First-principles data

Na3Tl3ZnBr8 (space group R-3m) was studied in r2SCAN+rVV10, where its average Na Bader charge equals 0.87 e, its average Tl Bader charge equals 0.67 e, its average Zn Bader charge equals 1.10 e and its average Br Bader charge equals -0.72 e.
Within r²SCAN, Ca7Co4Sn13 (space group P4/m) is found to have an average Ca Bader charge of 1.36 e, an average Co Bader charge of -0.58 e and an average Sn Bader charge of -0.55 e.
Within r²SCAN, monoclinic magnesium palladium antimonide (MgPd3Sb2) (space group C2/m, monoclinic) is found to have an average Mg Bader charge of 1.60 e, an average Pd Bader charge of -0.64 e and an average Sb Bader charge of 0.16 e.
Within r²SCAN, orthorhombic Mg5MnAu6 intermetallic (space group Immm, orthorhombic) is found to have an average Mg Bader charge of 1.62 e, an average Mn Bader charge of 0.95 e and an average Au Bader charge of -1.51 e.
Within r2SCAN+rVV10, C19H18FNO (space group P21) is found to have an average C Bader charge of 0.10 e, an average H Bader charge of 0.07 e, an average O Bader charge of -1.23 e, an average N Bader charge of -1.30 e and an average F Bader charge of -0.67 e.
Within r2SCAN+rVV10, monoclinic rubidium scandium uranium sulfide (Rb2Sc2US6) (space group C2/m, monoclinic) is found to have an average Rb Bader charge of 0.82 e, an average Sc Bader charge of 1.88 e, an average U Bader charge of 2.13 e and an average S Bader charge of -1.26 e.
tetragonal SrCa5 intermetallic (space group P4/mmm, tetragonal) was studied in r²SCAN, where its average Sr Bader charge equals 0.79 e and its average Ca Bader charge equals -0.14 e.
Hf9Mo4Fe (space group P63/mmc) was studied in r²SCAN, where its average Hf Bader charge equals 0.83 e, its average Mo Bader charge equals -1.28 e and its average Fe Bader charge equals -2.32 e.
Within r²SCAN, tetragonal Mg5RhAu2In2 intermetallic (space group P4/mbm, tetragonal) is found to have an average Mg Bader charge of 1.54 e, an average Rh Bader charge of -3.04 e, an average Au Bader charge of -1.95 e and an average In Bader charge of -0.37 e.
Within r2SCAN+rVV10, triclinic C10H18BF3NO3PS (space group P-1, triclinic) is found to have an average S Bader charge of 3.52 e and an average F Bader charge of -0.68 e.
V2Ni3Ru (space group Cmmm) was studied in r²SCAN, where its average V Bader charge equals 1.01 e, its average Ni Bader charge equals -0.48 e and its average Ru Bader charge equals -0.60 e.
Within r²SCAN, monoclinic thallium silver neptunium sulfide (Tl2Ag2NpS4) (space group C2/m, monoclinic) is found to have an average Tl Bader charge of 0.63 e, an average Ag Bader charge of 0.33 e, an average Np Bader charge of 2.01 e and an average S Bader charge of -0.98 e.
Ba2AsTe4 (space group P21/m) was studied in r2SCAN+rVV10, where its average Ba Bader charge equals 1.40 e, its average As Bader charge equals -0.07 e and its average Te Bader charge equals -0.68 e.
Within r²SCAN, orthorhombic erbium manganese germanide (ErMnGe) (space group Pnma, orthorhombic) is found to have an average Er Bader charge of 1.47 e, an average Mn Bader charge of 0.19 e and an average Ge Bader charge of -1.67 e.
Within r²SCAN, tetragonal BaMgAl3 intermetallic (space group I-4m2, tetragonal) is found to have an average Ba Bader charge of 1.14 e, an average Mg Bader charge of 1.38 e and an average Al Bader charge of -0.84 e.
orthorhombic rubidium lutetium copper selenide (RbLuCuSe3) (space group Cmcm, orthorhombic) was studied in r2SCAN+rVV10, where its average Rb Bader charge equals 0.81 e, its average Lu Bader charge equals 1.88 e, its average Cu Bader charge equals 0.40 e and its average Se Bader charge equals -1.03 e.